formula; case; method; shortest bond from adsorbate C to surface Co [Å]; shortest bond from adsorbate C to surface Al [Å]; shortest bond from adsorbate H to surface Co [Å]; longest C-H bond length within the adsorbate [Å]
CH3 adsorbed on Al/Co-terminated CoAl(110) precovered with 6.6 Cl per nm²; 0.91 nm² cell; rev-vdW-DF2; 2.12; 2.20; 1.80; 1.15